Simulation summary

1. hexagonal K6 Mn1 Te4 [P63mc], neutral tellurium vacancy (7-fold site), supercell of 44 atoms: SCAN0 calculated energy gap between occupied and unoccupied states 1.546 eV, total magnetic moment per cell 20 μB, highest spin moment of any atom 4.662 μB
2. (11-20) rhombohedral Ag1 Ca1 F3 surface [R3c], thickness t = 8.9 Å: hybrid DFT (HSE06) mean NN distance 2.234 Å, z_max − z_min of the slab's atomic positions 7.639 Å, minimum nearest-neighbour distance 2.180 Å